Simulation summary

At the r2SCAN meta-GGA level, La2Rh2Sb (P4/mbm) shows an ωp of 3.64 eV, an rms band velocity at the Fermi level of 4.30 ×10⁵ m/s, an interconnect figure of merit ρλ of 17.5 ×10⁻¹⁶ Ω m², a smallest principal plasma frequency of 2.88 eV, a plasma frequency along the direction where it is highest of 3.96 eV and a product of bulk resistivity and mean free path (ρ0λ) along the optimal axis of 15.4 ×10⁻¹⁶ Ω m².
According to r2SCAN+rVV10, the lanthanum bismuth antimonide La2BiSb (R-3m, No. 166) has an ωp of 1.03 eV, an rms band velocity at the Fermi level of 4.27 ×10⁵ m/s, an interconnect figure of merit ρλ of 205 ×10⁻¹⁶ Ω m², a smallest principal plasma frequency of 1.03 eV, a plasma frequency along the direction where it is highest of 1.04 eV and a product of bulk resistivity and mean free path (ρ0λ) along the optimal axis of 205 ×10⁻¹⁶ Ω m².
At the r2SCAN meta-GGA level, Ca12Zn6Ga intermetallic (Im-3, No. 204) shows an ωp of 2.25 eV, an rms band velocity at the Fermi level of 3.63 ×10⁵ m/s and an interconnect figure of merit ρλ of 38.4 ×10⁻¹⁶ Ω m².
At the r2SCAN meta-GGA level, the strontium palladium aluminum germanide Sr2Pd4AlGe3 (P-4m2, No. 115) shows an ωp of 4.68 eV, an rms band velocity at the Fermi level of 5.61 ×10⁵ m/s, an interconnect figure of merit ρλ of 13.1 ×10⁻¹⁶ Ω m², a smallest principal plasma frequency of 3.48 eV, a plasma frequency along the direction where it is highest of 5.17 eV and a product of bulk resistivity and mean free path (ρ0λ) along the optimal axis of 10.4 ×10⁻¹⁶ Ω m².
At the r2SCAN meta-GGA level, VCo intermetallic (Pm-3m, No. 221) shows an ωp of 3.49 eV, an rms band velocity at the Fermi level of 3.67 ×10⁵ m/s, an interconnect figure of merit ρλ of 15.8 ×10⁻¹⁶ Ω m² and a current spin polarization of 30 %.
According to r2SCAN meta-GGA, LaMn3Si2 (C2/m) has an ωp of 1.62 eV, an rms band velocity at the Fermi level of 1.61 ×10⁵ m/s, an interconnect figure of merit ρλ of 33.9 ×10⁻¹⁶ Ω m², a smallest principal plasma frequency of 1.32 eV, a plasma frequency along the direction where it is highest of 1.96 eV and a product of bulk resistivity and mean free path (ρ0λ) along the optimal axis of 25.9 ×10⁻¹⁶ Ω m².
At the r2SCAN meta-GGA level, ScMgZn intermetallic (P6_3/mmc, No. 194) shows an ωp of 4.44 eV, an rms band velocity at the Fermi level of 5.14 ×10⁵ m/s, an interconnect figure of merit ρλ of 13.3 ×10⁻¹⁶ Ω m², a smallest principal plasma frequency of 4.15 eV, a plasma frequency along the direction where it is highest of 4.96 eV and a product of bulk resistivity and mean free path (ρ0λ) along the optimal axis of 11.0 ×10⁻¹⁶ Ω m².
According to r2SCAN meta-GGA, Pd2Be intermetallic (I4/mmm, No. 139) has an ωp of 7.16 eV, an rms band velocity at the Fermi level of 9.08 ×10⁵ m/s, an interconnect figure of merit ρλ of 9.07 ×10⁻¹⁶ Ω m², a smallest principal plasma frequency of 6.62 eV, a plasma frequency along the direction where it is highest of 7.41 eV and a product of bulk resistivity and mean free path (ρ0λ) along the optimal axis of 8.67 ×10⁻¹⁶ Ω m².